{"formula": "Ni5Pd4", "sg": "I4/mmm", "xc": "GGA-PBEsol", "density of states within about 0.4 eV of the Fermi energy [states/eV per atom]": 1.453, "electron spin polarization in an energy window around E_F [%]": -59.95, "isotropic shear modulus μ (Hill approximation) [GPa]": 84.92, "Hill Young's modulus E_H [GPa]": 224.8, "C11 [GPa]": 348.9, "C12 [GPa]": 112.7}
{"formula": "ZrTiSe3Te", "sg": "P3m1", "xc": "r2SCAN+D3(BJ)", "remark": "doubtful", "density of states within about 0.4 eV of the Fermi energy [states/eV per atom]": 0.248}
{"formula": "IrYGe", "sg": "Pnma", "case": "V_Ge (q = 0) defect, simulation box of 24 atoms", "xc": "r²SCAN", "density of states within about 0.4 eV of the Fermi energy [states/eV per atom]": 0.466}
{"formula": "Al2TaSr3O9", "sg": "P-3m1", "case": "Ca_Sr defect (site 2 of 2), on 1 of 9 sublattice sites", "xc": "r2SCAN+SOC", "density of states within about 0.4 eV of the Fermi energy [states/eV per atom]": 0.342}
{"formula": "Hf8C3N4", "sg": "C2/m", "xc": "r2SCAN+D3(BJ)", "density of states within about 0.4 eV of the Fermi energy [states/eV per atom]": 0.230}
{"formula": "Sc8CN3S3", "sg": "R-3m", "xc": "MS1", "density of states within about 0.4 eV of the Fermi energy [states/eV per atom]": 0.332}
{"formula": "Cu5Pt3", "sg": "R-3m", "xc": "GGA-PBEsol", "density of states within about 0.4 eV of the Fermi energy [states/eV per atom]": 0.532}
{"formula": "ordered PdTe1.25S0.75", "sg": "P3m1", "xc": "HSE", "density of states within about 0.4 eV of the Fermi energy [states/eV per atom]": 0.352}
{"formula": "SnTi17", "sg": "Pmmm", "case": "middle impurity pair", "xc": "HSE", "density of states within about 0.4 eV of the Fermi energy [states/eV per atom]": 0.627}
{"formula": "Al3ZnRu2", "sg": "P4/mmm", "xc": "r²SCAN", "density of states within about 0.4 eV of the Fermi energy [states/eV per atom]": 0.272}
{"formula": "GaCrTaC", "sg": "P-6m2", "case": "W_Ta defect, on 1 of 8 sublattice sites", "xc": "HSE12", "density of states within about 0.4 eV of the Fermi energy [states/eV per atom]": 0.235, "electron spin polarization in an energy window around E_F [%]": 40.64, "total magnetic moment per cell [μ_B]": 19.86, "maximum local spin moment [μ_B]": 2.726}
{"formula": "CrNiGe", "sg": "Cmcm", "case": "neutral Ni vacancy, 24-atom cell", "xc": "HSE", "density of states within about 0.4 eV of the Fermi energy [states/eV per atom]": 0.292, "total magnetic moment per cell [μ_B]": 0.000, "maximum local spin moment [μ_B]": 3.430}
{"formula": "IrRuO4", "sg": "I4_1md", "xc": "HSE", "density of states within about 0.4 eV of the Fermi energy [states/eV per atom]": 0.326}
{"formula": "Ag2Pt3", "sg": "P-3m1", "xc": "r²SCAN", "density of states within about 0.4 eV of the Fermi energy [states/eV per atom]": 0.759}
{"formula": "Al6Cu3Ag", "sg": "P3m1", "case": "Hg_Al defect (site 2 of 6), on 1 of 18 sublattice sites", "xc": "DFT-LDA", "density of states within about 0.4 eV of the Fermi energy [states/eV per atom]": 0.298}
{"formula": "Ba2Pd4AuSb3", "sg": "P-4m2", "xc": "GGA-PBEsol", "density of states within about 0.4 eV of the Fermi energy [states/eV per atom]": 0.500}
{"formula": "In2Ag", "sg": "Fm-3m", "xc": "HISS", "remark": "doubtful", "density of states within about 0.4 eV of the Fermi energy [states/eV per atom]": 0.306}
{"formula": "CoLa6Te2", "sg": "P31m", "xc": "DFT-LDA", "density of states within about 0.4 eV of the Fermi energy [states/eV per atom]": 1.021}
{"formula": "Pd3Ni7", "sg": "P-6m2", "xc": "PBEsol+SOC", "density of states within about 0.4 eV of the Fermi energy [states/eV per atom]": 1.656, "maximum local spin moment [μ_B]": 0.743, "largest magnitude of the atomic orbital moment μ_L [μ_B]": 0.067}
{"formula": "MgPt6Pd", "sg": "Fm-3m", "xc": "GGA-PBEsol", "density of states within about 0.4 eV of the Fermi energy [states/eV per atom]": 0.973}
{"formula": "Al9NbTi2", "sg": "C2/m", "case": "Sn_Al defect (site 2 of 5), on 1 of 27 sublattice sites", "xc": "GGA-PBEsol", "density of states within about 0.4 eV of the Fermi energy [states/eV per atom]": 0.338}
{"formula": "PdRhCa2N", "sg": "P4/mmm", "case": "V_Pd (q = 0) defect, simulation box of 40 atoms", "xc": "HISS", "remark": "doubtful: the average over energy may be far from the value at the Fermi level itself, and can even change the other way", "density of states within about 0.4 eV of the Fermi energy [states/eV per atom]": 0.316}
{"formula": "AlGa3Au4La2", "sg": "C222", "case": "Pd_Au defect (site 2 of 3), on 1 of 12 sublattice sites", "xc": "GGA-PBEsol", "density of states within about 0.4 eV of the Fermi energy [states/eV per atom]": 0.524}
{"formula": "MgTiTa", "sg": "P4/nmm", "xc": "r2SCAN+SOC", "density of states within about 0.4 eV of the Fermi energy [states/eV per atom]": 0.910}